1. C-type La2O3, interstitial tantalum atom (Ta_i), chemical potentials referenced to the elemental phases: hybrid DFT (HSE06) (remark: a lower state may be missing; an unsure finite-size correction; a hybrid suits this metal reservoir poorly; not checked against measurements) formation energy with Fermi level in mid gap -0.81 eV, most stable charge with Fermi level in mid gap 5 e, formation energy with Fermi level at valence band top (charge +5) -13.17 eV
2. cristobalite-like GeSe2 (I-42d), interstitial tungsten atom (W_i), chemical potentials referenced to the elemental phases: r2SCAN+rVV10 with HSE06 band edges (remark: a lower state may be missing; not checked against measurements) formation energy with Fermi level in mid gap 2.89 eV, most stable charge with Fermi level in mid gap 1 e
3. ordered Sc0.125Al0.875N (Cm), gold substitutional on aluminum (Au_Al), atomically ordered alloy, substitution at the 2a Wyckoff site, 4 neighbouring N atoms, average site–N distance 1.91 Å, atoms exchanged with the pure elements: rev-vdW-DF2 with HSE06 band edges (remark: not checked against measurements) formation energy with Fermi level in mid gap 7.02 eV, most stable charge with Fermi level in mid gap -2 e
4. InAl3As4 (P-43m), Zn on In's site, an ordered alloy, with the pure elements as reservoirs: hybrid DFT (HSE06) (remark: not checked against measurements) formation energy with Fermi level in mid gap 0.10 eV, most stable charge with Fermi level in mid gap -1 e, formation energy with Fermi level at valence band top (charge -1) 1.18 eV
5. ordered AlSb0.125As0.875 (F-43m), bismuth substitutional on arsenic (Bi_As), chemically ordered alloy, 4b position with a first shell of 4 Al at a mean radius of 2.48 Å, each μ fixed at its elemental-phase value: r2SCAN with HSE06 band edges (remark: not checked against measurements) formation energy with Fermi level in mid gap 1.53 eV, most stable charge with Fermi level in mid gap 0.00 e
6. ordered Mg0.75Cd0.25Te (P-43m), phosphorus substitutional on cadmium (P_Cd), ordered compound, μi set to the pure elements: hybrid DFT (HSE06) (remark: not checked against measurements) formation energy with Fermi level in mid gap 3.31 eV, most stable charge with Fermi level in mid gap 1 e, formation energy with Fermi level at valence band top (charge +2) 1.71 eV, formation energy with Fermi level at valence band top (charge +1) 1.94 eV, formation energy with Fermi level at valence band top (charge 0) 3.45 eV, formation energy with Fermi level at valence band top (charge -1) 4.97 eV
7. HfZrO4 (P-1), Sr on Hf's site, an ordered alloy, with the pure elements as reservoirs: rev-vdW-DF2 with HSE06 band edges (remark: not checked against measurements) formation energy with Fermi level in mid gap 4.38 eV, most stable charge with Fermi level in mid gap -2 e
8. Aurivillius-phase SrBi2Ta2O9 (Cmc2_1), gadolinium substitutional on strontium (Gd_Sr), chemical potentials referenced to the elemental phases: hybrid DFT (HSE06) (remark: the guest's 4f shell is frozen; not checked against measurements) formation energy with Fermi level in mid gap -2.21 eV, most stable charge with Fermi level in mid gap 1 e, formation energy with Fermi level at valence band top (charge +1) -4.09 eV